Computed values

Within PET-OMat-S (machine-learned potential), tetragonal Ca$_{2}$MgPt$_{4}$Ge$_{3}$ (space group P$\bar{4}$m2, tetragonal) is found to have a C$_{44}$ of 35.95 GPa, a Poisson's ratio (Voigt–Reuss–Hill average) of 0.393, a longitudinal acoustic velocity (polycrystalline average) of 3.646 km s⁻¹, an isotropic aggregate V$_{S}$ of 1.531 km s⁻¹ and an elastic-constant Debye temperature T$_{D}$ of 192.3 K. tetragonal Co$_{4}$AgRu$_{5}$ (space group P4/mmm, tetragonal) (on the lattice of Co4AgAl5) was studied in DFT (PBEsol), where its theoretical E$_{gap}$ equals 0.0 eV. Within DFT-LDA, rhombohedral Pb$_{4}$CdS$_{2}$Se$_{3}$ (space group R$\bar{3}$m, rhombohedral) is found to have a theoretical lowest direct band-gap energy E$_{dir}$ of 0.360 eV. Within r2SCAN meta-GGA, tetragonal Cr$_{4}$Ru (space group I4/m, tetragonal) (-1% biaxial strain in the (100) plane) is found to have a density of states within about 0.2 eV of the Fermi energy of 1.072 states/eV per atom, a strain-induced change in total energy of 3.372 meV/atom and an average in-plane stress (tensile positive) of -4.682 GPa. Within EAM (force field), orthorhombic Co$_{4}$PtNi (space group Pmm2, orthorhombic) is found to have an arithmetic mean of the Voigt and Reuss shear moduli of 57.32 GPa, an isotropic Young's modulus in the Voigt–Reuss–Hill (VRH) scheme of 155.8 GPa, a Poisson's ratio (Voigt–Reuss–Hill average) of 0.359, a longitudinal acoustic velocity (polycrystalline average) of 4.725 km s⁻¹, an isotropic aggregate V$_{S}$ of 2.214 km s⁻¹ and an elastic-constant Debye temperature T$_{D}$ of 327.9 K. Within PET-OMat-S (machine-learned potential), orthorhombic GeSb$_{2}$S$_{2}$Te$_{2}$ (space group Pmm2, orthorhombic) is found to have a formation enthalpy of -0.1 eV per atom. rhombohedral Mg$_{2}$Hg$_{3}$Zn$_{2}$Se$_{7}$ (space group R3m, rhombohedral) was studied in HSE06 hybrid DFT, where its cell volume per atom equals 27 Å^3/atom. Within r2SCAN meta-GGA, tetragonal SnCd$_{3}$Se$_{4}$ (space group I4/mmm, tetragonal) is found to have a cell volume per atom of 24 Å^3/atom. Within r2SCAN+rVV10, NiSe2 (space group C2/m) (+1.2% biaxial strain in the (001) plane) is found to have a density of states within about 0.2 eV of the Fermi energy of 0.534 states/eV per atom. Within rev-vdW-DF2, trigonal Y$_{3}$PSb$_{2}$ (space group P$\bar{3}$m1, trigonal) is found to have a density of states within about 0.2 eV of the Fermi energy of 0.170 states/eV per atom. triclinic Zn$_{2}$HgSe$_{3}$ (space group P1, triclinic) (on the lattice of Zn2HgS3) was studied in r2SCAN meta-GGA, where its theoretical E$_{gap}$ equals 0.9 eV. tetragonal SrMoAsO$_{2}$ (space group P4/mmm, tetragonal) was studied in PET-OMAD-S (machine-learned potential), where its arithmetic mean of the Voigt and Reuss shear moduli equals 69.11 GPa, its isotropic Young's modulus in the Voigt–Reuss–Hill (VRH) scheme equals 178.0 GPa, its C$_{11}$ equals 281.2 GPa, its C$_{12}$ equals 143.2 GPa, its C$_{13}$ equals 45.22 GPa and its C$_{33}$ equals 248.9 GPa.